When the asymmetric Σ3 [1-10] tilt boundary of a (55-1)/(117) bicrystal of bcc Mo is calculated with r²SCAN, the minimum Mo–Mo separation is 2.46 angstrom.
We ran r²SCAN on a Ga atom (neighbours O at 1.82, 1.85, 1.87 and 1.87 Å; nearest metal Ga at 3.02 Å; 4.5 Å from the defect) at an O vacancy holding one H (charge 0; as H on metal; the missing O was bonded to 2 Ga and 1 Zn; nearest metals Ga at 1.8 Å, Zn at 2.0 Å, Ga at 2.2 Å, Ga at 2.6 Å and Ga at 2.8 Å) in amorphous GaZnO_x (Ga/Zn = 5/1) (remark: not checked against measurements; a learned potential made the glass; this method's Ga and In couplings were 30 to 70% too small in two measured radicals; the isotropic part lacks core polarization; this form is never the stable one in HSE06) and found that its Fermi contact term of the ⁶⁹Ga nucleus is 87.8 MHz, its ⁶⁹Ga hyperfine tensor eigenvalue closest to zero is 85.5 MHz, its ⁶⁹Ga hyperfine principal value (intermediate in magnitude) is 85.6 MHz and its largest-magnitude principal value of the ⁶⁹Ga hyperfine tensor is 92.3 MHz.
We ran ωB97M-V//ωB97X-D3(BJ) on the gas-phase dissociation B(vinyl)Cl2⁺ → B(vinyl)Cl + Cl⁺ (remark: not checked against measurements) and found that its dissociation energy at 0 K is 8.17 eV.
We ran r²SCAN on an O atom (bonded to 2 In and 2 Zn; 3.20 Å from the defect) at an O vacancy holding one H (charge -1; as H on metal; the missing O was bonded to 1 In, 2 Ga and 1 Zn; nearest metals Ga at 1.3 Å, In at 1.7 Å, Zn at 2.7 Å, Ga at 3.1 Å and Zn at 3.3 Å) in amorphous multicomponent oxide with In, Ga and Zn cations in a mole ratio of 2:1:3 (remark: such values missed their lab check; a learned potential made the glass; metals trap two of the electrons, and in HSE06 such forms are almost never as stable as charge +1) and found that its oxygen-17 quadrupolar coupling C_Q is 2.96 MHz and its EFG asymmetry parameter η is 0.59.